Computed values

Task: estimate the PBEsol on HSE06 geometries result for Mo on Ti's site in rutile TiO2 (P42/mnm) (charge 0, spin 1, about C2h symmetry, nucleus: Ti with 6 O at 1.93 to 2.00 Å, 3.59 Å from the atom with the most spin, mean of 2 alike) (remark: not checked against measurements).
Answer: ⁴⁷Ti quadrupolar coupling constant -15.5 MHz